| Formula | Case | Theory | Remark | Result |
|---|---|---|---|---|
| underdense amorphous InGaZnO₄ of density 5.53 g/cm³ | Zn atom (bonded to 4 O at 1.87 to 2.31 Å), no defects, quench #2 | r2SCAN with semicore states | such values missed their lab check; a learned potential made the glass | zinc-67 quadrupolar coupling C_Q 44.8 MHz |
| amorphous In-Zn oxide (In:Zn = 1:5) | Zn atom (bonded to 4 O; 3.25 Å from the defect) at interstitial H (charge -1; as H on metal; nearest metals Zn at 1.6 Å, Zn at 1.7 Å, Zn at 2.4 Å, Zn at 2.6 Å and Zn at 3.1 Å) | r²SCAN | such values missed their lab check; a learned potential made the glass; usually not the lowest form at this charge | zinc-67 quadrupolar coupling C_Q 16.4 MHz; quadrupolar asymmetry parameter η_Q 0.52 |
| amorphous mixed oxide of indium, gallium and zinc in the atomic proportions 5:1:6 | Zn atom (bonded to 5 O; to 4 O without the defect; 3.80 Å from the defect) at an O vacancy holding one H (charge -1; as H on metal; the missing O was bonded to 2 In and 2 Zn; nearest metals In at 1.6 Å, In at 1.9 Å, In at 2.5 Å, Zn at 2.5 Å and Zn at 2.8 Å) | r²SCAN | such values missed their lab check; a learned potential made the glass; it may ionize in a larger cell; metals trap two of the electrons, and in HSE06 such forms are almost never as stable as charge +1; includes a lasting rearrangement of the glass | zinc-67 quadrupolar coupling C_Q -22.2 MHz; quadrupolar asymmetry parameter η_Q 0.33 |
| amorphous mixed oxide of indium, gallium and zinc in the atomic proportions 2:1:2 | Zn atom (bonded to 3 O and 1 H; to 4 O without the defect; 1.72 Å from the defect) at an O vacancy holding one H (charge +1; as H on metal; the missing O was bonded to 1 In, 1 Ga and 1 Zn; nearest metals Ga at 1.6 Å, Zn at 2.0 Å, In at 2.4 Å, Zn at 3.5 Å and Zn at 3.7 Å) | HSE06 on r2SCAN geometries | such values missed their lab check; a learned potential made the glass | zinc-67 quadrupolar coupling C_Q -22.7 MHz |